- FeO⁻ + F dissociation channel of electron attachment to an isolated FeOF molecule: CCSD(T)//ωB97X-D3(BJ) (remark: not checked against measurements; some of this molecule's thresholds have a large triples correction; a ground state's spin is unsure) 0 K thermochemical limit for the reaction 3.75 eV
- Si(100)-(2×1), with one H on each dimer atom, reaction Si-H* + EtOH → Si-OEt* + H2 (EtOH = ethanol), 1.18 nm² cell: ωB97M-V//r2SCAN+rVV10 (remark: not checked against measurements) energy of the adsorbed products relative to the separated reactants -0.87 eV, energy of the separated products relative to the separated reactants -0.79 eV, energy required to desorb the gaseous product 0.08 eV
- bare Mo(110), MoO2Cl2 adsorbed on a full inhibitor layer of trimethoxy(propyl)silane (bound by Si(nPr)(OMe)3 → SiC5H13O2* + CH2O* + ½ H2; 2.0 per nm²), 1.54 nm² cell: optB88-vdW//r2SCAN+rVV10 (remark: not checked against measurements; it binds more strongly between the inhibitors; the adsorbed precursor is ionized, so this holds only at about one per cell) molecular adsorption energy (negative if bound) -1.18 eV
- splitting of Al(C2H5)2F* into Al(C2H5)F* + C2H5* on the mixed aluminum/cobalt-terminated CoAl(110) surface: harmonic transition-state theory on optB88-vdW//rev-vdW-DF2 (remark: the same calculation in rev-vdW-DF2 missed its lab check on barriers) log10(k_f/s⁻¹) at 200 °C 12.5, log10(k_f/s⁻¹) at 300 °C 12.5, log10(k_f/s⁻¹) at 400 °C 12.5, base-10 logarithm of the per-site reverse rate constant in s⁻¹ at 300 °C and unit coverages 8.8, log10 of the fraction of gas-phase collisions with the surface that lead to reaction at 300 °C 0.0
- AlP (aluminum phosphide) (F-43m), shifted (110) antiphase boundary, translated along the interface relative to the ideal geometry: HSE06 on r2SCAN geometries (remark: not checked against measurements) planar fault energy 675 mJ/m²
- TlMg2 (P-62m), r2SCAN-optimized geometry: LAK + Boltzmann transport with a constant relaxation time (remark: the same calculation in r2SCAN missed its lab check on Hall coefficients for a constant mean free path; a component's sign depends on the scattering that is assumed) ordinary Hall coefficient R_0 at 295 K in a weak field parallel to a (negative for electron-like carriers) 1.24 ×10⁻¹⁰ m³/C, normal Hall coefficient at 295 K in a weak magnetic field parallel to c (negative for n-type conduction) 0.779 ×10⁻¹⁰ m³/C, direction-averaged ordinary low-field Hall coefficient R_H at 295 K (negative for electrons) 1.08 ×10⁻¹⁰ m³/C
- reaction AlH2(iPr-amd)* → AlH2* + iPr-amd* on Al-terminated θ-CuAl2(001), iPr-amd: N,N'-diisopropylacetamidinate: r2SCAN+rVV10//rev-vdW-DF2 (remark: the same calculation in rev-vdW-DF2 missed its lab check; the barrier may be too low, as DFT didn't follow the whole path; DFT didn't follow the whole path) activation barrier relative to the adsorbed reactant 1.07 eV, energy of the activated complex relative to the reactant in the gas phase -1.14 eV
- one CH4 molecule on free-standing pristine graphene: r2SCAN+rVV10 (remark: r2SCAN+rVV10 missed its lab check on the few such cases measured) physisorption energy (negative if bound) -0.137 eV
- the reaction N2H4* → 2 NH2* on Ru(10-11): RPBE//rev-vdW-DF2 activation barrier relative to the adsorbed reactant 0.43 eV, energy of the activated complex relative to the reactant in the gas phase -0.54 eV
- methylated amorphous SiO2 with 2.8 Si-CH3/nm² and 1.4 OH/nm² (model of SiOCH), (1-ethyl-1,4-cyclohexadiene)(ethylbenzene)ruthenium adsorbed on a full inhibitor layer of butylphosphonic acid (bound by BuPO3H2 + OH* → PC4H10O3* + H2O; 0.7 per nm²), 1.45 nm² of surface per supercell: HSE06-D3(BJ)//r2SCAN+rVV10 (remark: not checked against measurements; one patch of a glass that a learned potential made; the slab may have a lower form) molecular adsorption energy (negative if bound) -1.03 eV
- reactant complex of the gas-phase ligand exchange Ni(CH2CHCH2)Cp + Al(CH3)2Cl → NiCpCl + Al(CH2CHCH2)(CH3)2, S = 0: PBE0-D3(BJ)//ωB97X-D3(BJ) (remark: not checked against measurements; spin-contaminated) enthalpy relative to the separated reactants at 298 K -33.4 kJ mol⁻¹
- gas-phase ion-pair formation e⁻ + Zn(iPr)2 → Zn(iPr)⁻ + iPr⁺ + e⁻: PBE0-D3(BJ)//ωB97X-D3(BJ) (remark: not checked against measurements) 0 K thermochemical limit for the reaction 9.00 eV
- AlN (aluminum nitride), Fe_{Al}, charge state -1, 4 unpaired electrons, free-carrier scattering neglected, defect concentration 1 × 10²⁰ cm⁻³, T = 300 K, RTA: r2SCAN + T-matrix and Boltzmann transport (remark: this method missed its lab check on dopants that give free carriers; the defect's scattering is probably a little low; leaves out scattering by the defect's spin or reorientation) 50% accumulation frequency of the lattice thermal conductivity 3.3 THz, phonon MFP at 50% thermal conductivity accumulation 160 nm
- Os (osmium) (P63/mmc), free-standing (0001) slab, 1.73 nm thick,, 8 ML thick: PBEsol on rescaled r2SCAN geometries (remark: this method missed its lab check on elements' work functions) work function 5.42 eV
- amorphous Ga2O3, O atom (bonded to 4 Ga; 3.29 Å from the defect) at an O vacancy holding one H (charge -1; as H on metal; the missing O was bonded to 3 Ga; nearest metals Ga at 1.8 Å, Ga at 1.9 Å, Ga at 2.4 Å, Ga at 3.3 Å and Ga at 3.6 Å): r2SCAN (remark: not checked against measurements; a learned potential made the glass; metals trap two of the electrons, and in HSE06 such forms are almost never as stable as charge +1; without the cell's charged background, about 0.2 eV higher per unit of positive charge; with the core hole its sign may differ) initial-state chemical shift of the O 1s binding energy from its mean in the defect-free film -0.27 eV, change in the atom's initial-state O 1s binding energy on introducing the defect 0.17 eV
- amorphous Al2O3 with 7.2 OH per 100 Å² of surface, reaction O-H* + AlMe3 → O-AlMe2* + CH4 (AlMe3 = trimethylaluminium) at a full inhibitor layer of bis(dimethylamino)dimethylsilane (bound by SiMe2(NMe2)2 + H* → SiC4H12N* + C2H7N; 1.8 per nm²), 1.11 nm² surface unit cell, gas-phase pressure of 10 Pa: transition-state theory on r2SCAN+rVV10 (remark: not checked against measurements; one patch of a glass that a learned potential made; the slab has a lower form; with estimated vibrations) Arrhenius parameter E_a for the rate constant from the adsorbed state at 250 °C 1.09 eV, log10 of the forward prefactor in s⁻¹ at 250 °C, with the adsorbed state as the initial state 13.1, log10(k/s⁻¹) from the adsorbed state at 250 °C 2.6, log10 k_r (reverse reaction, k_r in s⁻¹) at 250 °C -7.8, Arrhenius activation energy for product desorption into the gas phase at 250 °C 0.11 eV, log10 of the attempt frequency for desorption of the volatile product in s⁻¹ at 250 °C 13.1